Simulation summary

[transition-state theory on HSE06-D3(BJ)//r2SCAN+rVV10] α-cristobalite SiO2(101) with 4.9 single silanols per nm², reaction O-La(C5H5)2* + O3 → O-La(C5H5)(C5H5O3)* (oxidant's insertion; following O-H* + LaCp3 → O-La(C5H5)2* + CpH; the grafted La is bonded to two O and two OH of the surface), 1.63 nm² cell (remark: not checked against measurements; one determinant describes ozone poorly; other bonds change too): log10 of the gas-surface reaction rate in s⁻¹ per free site at a reactant gas pressure of 1 Torr and 100 °C = -0.4, log10 of the gas-surface reaction rate in s⁻¹ per free site at a reactant gas pressure of 1 Torr and 200 °C = 0.0, log10 of the gas-surface reaction rate in s⁻¹ per free site at a reactant gas pressure of 1 Torr and 300 °C = 0.2, log10 of the gas-surface reaction rate in s⁻¹ per free site at a reactant gas pressure of 1 Torr and 400 °C = 0.4
[transition-state theory on HSE06-D3(BJ)//r2SCAN+rVV10] otherwise clean InSb(110), reaction AsH3(g) + Cl* → AsH2* + HCl(g) (exchange with a surface group; the molecule's H atom bonds to the surface group's Cl atom, and the rest of the molecule stays on the surface) at a surface In atom, a neighbouring Sb bears H, 1.80 nm² cell (remark: not checked against measurements; a higher saddle may lie on the way; the barrier may be largely the molecule's release from another site): log10 of the gas-surface reaction rate in s⁻¹ per free site at a reactant gas pressure of 1 Torr and 300 °C = -7.3, log10 of the gas-surface reaction rate in s⁻¹ per free site at a reactant gas pressure of 1 Torr and 400 °C = -5.8, log10 of the gas-surface reaction rate in s⁻¹ per free site at a reactant gas pressure of 1 Torr and 500 °C = -4.6, log10 of the rate coefficient in s⁻¹ for crossing the barrier out of the adsorbed state at 300 °C = -4.1, log10 of the rate coefficient in s⁻¹ for crossing the barrier out of the adsorbed state at 400 °C = -1.6, log10 of the rate coefficient in s⁻¹ for crossing the barrier out of the adsorbed state at 500 °C = 0.3
[transition-state theory on r2SCAN+rVV10] bare Pd(111) facet, reaction N2H4 → NHNH2* + H* (dissociative adsorption), lateral cell area of 1.05 nm² (remark: this method missed its lab check on barriers; r2SCAN+rVV10's magnetism here may be an artefact): log10 of the gas-surface reaction rate in s⁻¹ per free site at a reactant gas pressure of 1 Torr and 300 °C = 4.8, log10 of the gas-surface reaction rate in s⁻¹ per free site at a reactant gas pressure of 1 Torr and 400 °C = 4.3, log10 of the rate coefficient in s⁻¹ for crossing the barrier out of the adsorbed state at 100 °C = 1.5, log10 of the rate coefficient in s⁻¹ for crossing the barrier out of the adsorbed state at 200 °C = 3.9, log10 of the rate coefficient in s⁻¹ for crossing the barrier out of the adsorbed state at 300 °C = 5.5, log10 of the rate coefficient in s⁻¹ for crossing the barrier out of the adsorbed state at 400 °C = 6.6
[transition-state theory on r2SCAN+rVV10] 2 × 1 H-covered (001) surface of cubic 3C-SiC, reaction SiH2Cl2(g) + H* → SiH2Cl* + HCl(g) (exchange with a surface group; the two bonds swap partners) at a surface Si atom, lateral cell area of 1.52 nm² (remark: not checked against measurements): log10 of the gas-surface reaction rate in s⁻¹ per free site at a reactant gas pressure of 1 Torr and 1100 °C = -6.1, log10 of the gas-surface reaction rate in s⁻¹ per free site at a reactant gas pressure of 1 Torr and 1350 °C = -4.7, log10 of the gas-surface reaction rate in s⁻¹ per free site at a reactant gas pressure of 1 Torr and 1600 °C = -3.6
[transition-state theory on RPBE//r2SCAN+rVV10] clean β-Mo2N(001) surface, etch step *Mo + *NH2 + HF(g) → *Mo-F + NH3(g) (HF turning NH2 into NH3; once the site has reacted with 2 HF), A = 1.44 nm² per surface cell (remark: not checked against measurements; a barrierless path may exist; a higher saddle may lie on the way; its electronic state is in doubt; r2SCAN+rVV10's magnetism here may be an artefact; the products lie above the transition state; the surface is metastable, as it has a lower form): log10 of the rate of passing over the activation barrier in s⁻¹ per available site, gas reactant at 1 Torr, 600 °C = 2.4, log10 of the unimolecular rate constant in s⁻¹ at 25 °C, adsorbed state to transition state = 7.0, log10 of the unimolecular rate constant in s⁻¹ at 250 °C, adsorbed state to transition state = 9.6, log10 of the unimolecular rate constant in s⁻¹ at 600 °C, adsorbed state to transition state = 11.1
[transition-state theory on RPBE//r2SCAN+rVV10] clean Ge(001)-2×1, strained by −3.0% in its plane, reaction Si2H6(g) → SiH3* + SiH3* (dissociative adsorption; the two halves go to the two atoms of one dimer) at whichever two nearby dimer atoms give the lowest path (bare Ge and bare Ge), 2.41 nm² cell (remark: r2SCAN+rVV10 missed its lab check on barriers; a lower path may exist): log10 of the gas-surface reaction rate in s⁻¹ per free site at a reactant gas pressure of 1 Torr and 300 °C = -9.1, log10 of the gas-surface reaction rate in s⁻¹ per free site at a reactant gas pressure of 1 Torr and 400 °C = -7.4, log10 of the gas-surface reaction rate in s⁻¹ per free site at a reactant gas pressure of 1 Torr and 500 °C = -6.2
[transition-state theory on ωB97M-V//r2SCAN+rVV10] (0001)-oriented LaF3 surface, ligand transfer F* + HBr → Br* + HF, which hands Br to a top La atom (originally bonded to 9 F), A = 1.33 nm² per surface cell (remark: r2SCAN+rVV10 missed its lab check on barriers; a lower path may exist; the products lie above the transition state): log10 of the rate of passing over the activation barrier in s⁻¹ per available site, gas reactant at 1 Torr, 350 °C = 4.6, log10 of the unimolecular rate constant in s⁻¹ at 150 °C, adsorbed state to transition state = 11.0, log10 of the unimolecular rate constant in s⁻¹ at 250 °C, adsorbed state to transition state = 11.2, log10 of the unimolecular rate constant in s⁻¹ at 350 °C, adsorbed state to transition state = 11.4
[transition-state theory on r2SCAN+rVV10] fluorinated wurtzite ZnO(10-10), with 11.9 F per nm², ligand transfer F* + SiF2Cl2 → Cl* + SiF3Cl, which hands Cl to a top Zn atom (originally bonded to 4 F and 1 O), 1.34 nm² cell (remark: this method missed its lab check on barriers; the surface is metastable, as it has a lower form): log10 of the rate of passing over the activation barrier in s⁻¹ per available site, gas reactant at 1 Torr, 150 °C = 1.0, log10 of the rate of passing over the activation barrier in s⁻¹ per available site, gas reactant at 1 Torr, 250 °C = 0.9, log10 of the rate of passing over the activation barrier in s⁻¹ per available site, gas reactant at 1 Torr, 350 °C = 0.9, log10 of the unimolecular rate constant in s⁻¹ at 150 °C, adsorbed state to transition state = 7.1, log10 of the unimolecular rate constant in s⁻¹ at 250 °C, adsorbed state to transition state = 8.0, log10 of the unimolecular rate constant in s⁻¹ at 350 °C, adsorbed state to transition state = 8.6
[transition-state theory on rev-vdW-DF2//r2SCAN+rVV10] otherwise clean GaAs(001)-c(4×4)α, reaction H2(g) + Cl* → H* + HCl(g) (exchange with a surface group; the molecule's H atom bonds to the surface group's Cl atom, and the rest of the molecule stays on the surface) at a surface Ga atom, a neighbouring As bears H, the dimer is the middle one of its block, 1.28 nm² cell (remark: not checked against measurements): log10 of the gas-surface reaction rate in s⁻¹ per free site at a reactant gas pressure of 1 Torr and 400 °C = -6.1, log10 of the gas-surface reaction rate in s⁻¹ per free site at a reactant gas pressure of 1 Torr and 550 °C = -4.2, log10 of the gas-surface reaction rate in s⁻¹ per free site at a reactant gas pressure of 1 Torr and 700 °C = -2.8
[transition-state theory on RPBE//r2SCAN+rVV10] Si(100)-(2×1), with one I on each dimer atom, etch step (*Si)2(*SiI)SiI + Br(g) → (*Si)2SiIBr + *SiI• (Br• breaking the Si-Si dimer bond), 1.18 nm² cell (remark: r2SCAN+rVV10 missed its lab check on barriers; includes the strain of a crowded layer; semilocal DFT tends to lower or remove radicals' barriers; without the halogen atom's spin-orbit coupling): log10 of the rate of passing over the activation barrier in s⁻¹ per available site, gas reactant at 1 Torr, 250 °C = -6.7, log10 of the rate of passing over the activation barrier in s⁻¹ per available site, gas reactant at 1 Torr, 600 °C = -2.6
[transition-state theory on ωB97M-V//r2SCAN+rVV10] hydroxyl-covered β-Ga2O3(010) surface bearing 5.8 terminal and 5.8 bridging OH groups nm⁻², reaction OH* + N2H4 → NHNH2* + H2O (surface group's replacement), lateral cell area of 1.37 nm² (remark: not checked against measurements; the barrier may be largely the molecule's release from another site; the products lie above the transition state): log10 of the gas-surface reaction rate in s⁻¹ per free site at a reactant gas pressure of 1 Torr and 400 °C = 2.6, log10 of the rate coefficient in s⁻¹ for crossing the barrier out of the adsorbed state at 100 °C = -2.4, log10 of the rate coefficient in s⁻¹ for crossing the barrier out of the adsorbed state at 200 °C = 0.7, log10 of the rate coefficient in s⁻¹ for crossing the barrier out of the adsorbed state at 300 °C = 2.8, log10 of the rate coefficient in s⁻¹ for crossing the barrier out of the adsorbed state at 400 °C = 4.3
[transition-state theory on ωB97M-V//r2SCAN+rVV10] hydroxylated monoclinic HfO2(-111) with 2.3 terminal and 2.3 bridging OH/nm², reaction Cr(CO)6 → Cr(CO)5* + CO (neutral ligand's displacement), lateral cell area of 1.31 nm² (remark: not checked against measurements; the barrier may be largely the molecule's release from another site): log10 of the gas-surface reaction rate in s⁻¹ per free site at a reactant gas pressure of 1 Torr and 100 °C = -6.2, log10 of the gas-surface reaction rate in s⁻¹ per free site at a reactant gas pressure of 1 Torr and 200 °C = -4.6, log10 of the gas-surface reaction rate in s⁻¹ per free site at a reactant gas pressure of 1 Torr and 300 °C = -3.5, log10 of the gas-surface reaction rate in s⁻¹ per free site at a reactant gas pressure of 1 Torr and 400 °C = -2.7
[transition-state theory on r2SCAN+rVV10] β-ZrF4(-111), ligand transfer F* + GaCl3 → Cl* + GaFCl2, which hands Cl to a top Zr atom (originally bonded to 6 F), 1.80 nm² cell (remark: this method missed its lab check on barriers; a higher saddle may lie on the way; a lower path may exist; the barrier may be largely the molecule's release from another site; the products lie above the transition state): log10 of the rate of passing over the activation barrier in s⁻¹ per available site, gas reactant at 1 Torr, 250 °C = 4.4, log10 of the rate of passing over the activation barrier in s⁻¹ per available site, gas reactant at 1 Torr, 350 °C = 3.7, log10 of the unimolecular rate constant in s⁻¹ at 150 °C, adsorbed state to transition state = 4.7, log10 of the unimolecular rate constant in s⁻¹ at 250 °C, adsorbed state to transition state = 6.1, log10 of the unimolecular rate constant in s⁻¹ at 350 °C, adsorbed state to transition state = 7.1
[transition-state theory on RPBE//r2SCAN+rVV10] β-Si3N4(10-10) with 4.5 NH2 and 4.5 NH per nm², etch step (*N)2SiF2 + H2O(g) → (*N)SiF2(OH) + *NH (H2O breaking the Si-N back bond; once the site has reacted with 1 HF), 1.32 nm² cell (remark: r2SCAN+rVV10 missed its lab check on barriers; a lower path may exist): log₁₀[r(1 Torr, 250 °C)/s⁻¹] for reaction from the gas phase (r per free site) = -14.3, log₁₀[r(1 Torr, 600 °C)/s⁻¹] for reaction from the gas phase (r per free site) = -7.8, common logarithm of the rate coefficient in s⁻¹ for crossing the barrier from the adsorbed state at 25 °C = -20.3, common logarithm of the rate coefficient in s⁻¹ for crossing the barrier from the adsorbed state at 250 °C = -6.6
[transition-state theory on rev-vdW-DF2//r2SCAN+rVV10] Si(110) surface with its remaining dangling bonds terminated by H, reaction C2H4(g) → C2H4* (addition to dangling bonds; one C atom bonds to each site) at two top atoms that face each other across a trough (bare Ge and bare Ge), lateral cell area of 1.25 nm² (remark: r2SCAN+rVV10 missed its lab check on barriers): log10 of the gas-surface reaction rate in s⁻¹ per free site at a reactant gas pressure of 1 Torr and 400 °C = 4.0, log10 of the gas-surface reaction rate in s⁻¹ per free site at a reactant gas pressure of 1 Torr and 600 °C = 3.6, log10 of the gas-surface reaction rate in s⁻¹ per free site at a reactant gas pressure of 1 Torr and 800 °C = 3.3, log10 of the gas-surface reaction rate in s⁻¹ per free site at a reactant gas pressure of 1 Torr and 1000 °C = 3.2, log10 of the rate coefficient in s⁻¹ for crossing the barrier out of the adsorbed state at 400 °C = 11.9, log10 of the rate coefficient in s⁻¹ for crossing the barrier out of the adsorbed state at 600 °C = 12.1
[transition-state theory on ωB97M-V//r2SCAN+rVV10] bare α-Al2O3(0001), etch step Cl2(g) → Cl (on 1 Al) + Cl (on 1 O), with the surface's O-Al formed (Cl2 breaking its Cl-Cl bond), 1.37 nm² cell (remark: not checked against measurements): log10 of the rate of passing over the activation barrier in s⁻¹ per available site, gas reactant at 1 Torr, 25 °C = 0.4, log10 of the rate of passing over the activation barrier in s⁻¹ per available site, gas reactant at 1 Torr, 250 °C = 1.1, log10 of the rate of passing over the activation barrier in s⁻¹ per available site, gas reactant at 1 Torr, 600 °C = 1.7, log10 of the unimolecular rate constant in s⁻¹ at 25 °C, adsorbed state to transition state = 5.1, log10 of the unimolecular rate constant in s⁻¹ at 250 °C, adsorbed state to transition state = 8.2, log10 of the unimolecular rate constant in s⁻¹ at 600 °C, adsorbed state to transition state = 9.9
[transition-state theory on rev-vdW-DF2//r2SCAN+rVV10] bare germanium (001) wafer surface, 2×1 reconstructed, reaction NH3(g) → NH2* + H* (dissociative adsorption; NH2 goes to the Ge atom and H to the Sn atom) at the two atoms of one dimer (bare Ge and bare Sn), lateral cell area of 2.56 nm² (remark: r2SCAN+rVV10 missed its lab check on barriers): log10 of the gas-surface reaction rate in s⁻¹ per free site at a reactant gas pressure of 1 Torr and 300 °C = -3.5, log10 of the gas-surface reaction rate in s⁻¹ per free site at a reactant gas pressure of 1 Torr and 400 °C = -2.6, log10 of the gas-surface reaction rate in s⁻¹ per free site at a reactant gas pressure of 1 Torr and 500 °C = -2.0, log10 of the rate coefficient in s⁻¹ for crossing the barrier out of the adsorbed state at 300 °C = -1.1, log10 of the rate coefficient in s⁻¹ for crossing the barrier out of the adsorbed state at 400 °C = 0.9, log10 of the rate coefficient in s⁻¹ for crossing the barrier out of the adsorbed state at 500 °C = 2.4
[transition-state theory on RPBE//r2SCAN+rVV10] bare Cu(111) facet, reaction CoCp(CO)2 → Co(C5H5)(CO)* + CO* (dissociative adsorption), lateral cell area of 0.88 nm² (remark: r2SCAN+rVV10 missed its lab check on barriers; a structure isn't fully relaxed): log10 of the gas-surface reaction rate in s⁻¹ per free site at a reactant gas pressure of 1 Torr and 400 °C = -7.6
[transition-state theory on HSE06-D3(BJ)//r2SCAN+rVV10] AlN(000-1) under H coverage, reaction Zn(C2H5)2(g) + H* → ZnC2H5* + C2H6(g) (exchange with a surface group; the molecule's C atom bonds to the surface group's H atom, and the rest of the molecule stays on the surface) at a surface N atom, 3/4-monolayer H on the top-layer atoms, 1.00 nm² in-plane cell (remark: not checked against measurements): log10 of the pseudo-first-order rate constant (s⁻¹) for reaction of a free site with the gas at 1 Torr and 1100 °C = 2.2, log10 of the pseudo-first-order rate constant (s⁻¹) for reaction of a free site with the gas at 1 Torr and 1350 °C = 2.1, log10 of the pseudo-first-order rate constant (s⁻¹) for reaction of a free site with the gas at 1 Torr and 1600 °C = 2.1, common logarithm of the rate coefficient in s⁻¹ for reaction from the adsorbed state at T = 1100 °C = 9.1, common logarithm of the rate coefficient in s⁻¹ for reaction from the adsorbed state at T = 1350 °C = 9.7, common logarithm of the rate coefficient in s⁻¹ for reaction from the adsorbed state at T = 1600 °C = 10.1
[transition-state theory on RPBE//r2SCAN+rVV10] ZnF2(110), ligand transfer F* + Zn(CH3)2 → CH3* + ZnF(CH3), which hands CH3 to a top Zn atom (originally bonded to 5 F), 1.65 nm² cell (remark: r2SCAN+rVV10 missed its lab check on barriers; the products lie above the transition state): log10 of the rate of passing over the activation barrier in s⁻¹ per available site, gas reactant at 1 Torr, 250 °C = -3.4, log10 of the rate of passing over the activation barrier in s⁻¹ per available site, gas reactant at 1 Torr, 350 °C = -2.7
[transition-state theory on r2SCAN+rVV10] pristine monoclinic WO3(001), etch step CCl4(g) → CCl3 (near the surface, with no covalent bond to it) + Cl (on 1 W), where the CCl3 is held as a cation (CCl4 breaking its C-Cl bond), A = 1.08 nm² per surface cell (remark: not checked against measurements; the saddle may be that of another motion): log10 of the rate of passing over the activation barrier in s⁻¹ per available site, gas reactant at 1 Torr, 25 °C = -10.3, log10 of the rate of passing over the activation barrier in s⁻¹ per available site, gas reactant at 1 Torr, 250 °C = -5.0, log10 of the rate of passing over the activation barrier in s⁻¹ per available site, gas reactant at 1 Torr, 600 °C = -2.1, log10 of the unimolecular rate constant in s⁻¹ at 25 °C, adsorbed state to transition state = -7.8, log10 of the unimolecular rate constant in s⁻¹ at 250 °C, adsorbed state to transition state = 1.1, log10 of the unimolecular rate constant in s⁻¹ at 600 °C, adsorbed state to transition state = 5.8
[transition-state theory on RPBE//r2SCAN+rVV10] InAs(110) clean surface, reaction AlMe3 → AlMe2* + Me* (dissociative adsorption), lateral cell area of 1.57 nm² (remark: r2SCAN+rVV10 missed its lab check on barriers): log10 of the gas-surface reaction rate in s⁻¹ per free site at a reactant gas pressure of 1 Torr and 100 °C = -5.0, log10 of the gas-surface reaction rate in s⁻¹ per free site at a reactant gas pressure of 1 Torr and 200 °C = -4.0, log10 of the gas-surface reaction rate in s⁻¹ per free site at a reactant gas pressure of 1 Torr and 300 °C = -3.3, log10 of the gas-surface reaction rate in s⁻¹ per free site at a reactant gas pressure of 1 Torr and 400 °C = -2.8
[transition-state theory on r2SCAN+rVV10] amorphous AlOF, ligand transfer F* + SiHCl(CH3)2 → H* + SiFCl(CH3)2, which hands H to a top Al atom (originally bonded to 4 F and 2 O), A = 1.39 nm² per surface cell (remark: this method missed its lab check on barriers; a lower path may exist; one site of one small amorphous model; the barrier may be largely the molecule's release from another site; the starting site has a lower form): log10 of the rate of passing over the activation barrier in s⁻¹ per available site, gas reactant at 1 Torr, 150 °C = -11.9, log10 of the rate of passing over the activation barrier in s⁻¹ per available site, gas reactant at 1 Torr, 250 °C = -9.7, log10 of the rate of passing over the activation barrier in s⁻¹ per available site, gas reactant at 1 Torr, 350 °C = -8.1, log10 of the unimolecular rate constant in s⁻¹ at 150 °C, adsorbed state to transition state = -9.6, log10 of the unimolecular rate constant in s⁻¹ at 250 °C, adsorbed state to transition state = -5.5, log10 of the unimolecular rate constant in s⁻¹ at 350 °C, adsorbed state to transition state = -2.8
[transition-state theory on rev-vdW-DF2//r2SCAN+rVV10] diamond (111) face with all other surface sites capped by H atoms, reaction NH3(g) → NH2* + H* (dissociative adsorption) at two neighbouring top atoms (bare C and bare C), lateral cell area of 0.88 nm² (remark: r2SCAN+rVV10 missed its lab check on barriers; a spin crossing wasn't calculated; a structure isn't fully relaxed; its electronic state is in doubt): log10 of the gas-surface reaction rate in s⁻¹ per free site at a reactant gas pressure of 1 Torr and 700 °C = 2.9, log10 of the gas-surface reaction rate in s⁻¹ per free site at a reactant gas pressure of 1 Torr and 900 °C = 3.1, log10 of the gas-surface reaction rate in s⁻¹ per free site at a reactant gas pressure of 1 Torr and 1100 °C = 3.3
[transition-state theory on r2SCAN+rVV10] bare bixbyite Sc2O3(111), ligand transfer O* + SOCl2 → O-SOCl* + Cl*, which hands Cl to a top Sc atom (originally bonded to 5 O), 1.67 nm² cell (remark: not checked against measurements; the ligand ends on another atom): log10 of the rate of passing over the activation barrier in s⁻¹ per available site, gas reactant at 1 Torr, 250 °C = 4.5, log10 of the rate of passing over the activation barrier in s⁻¹ per available site, gas reactant at 1 Torr, 350 °C = 3.9, log10 of the unimolecular rate constant in s⁻¹ at 150 °C, adsorbed state to transition state = 6.1, log10 of the unimolecular rate constant in s⁻¹ at 250 °C, adsorbed state to transition state = 7.3, log10 of the unimolecular rate constant in s⁻¹ at 350 °C, adsorbed state to transition state = 8.2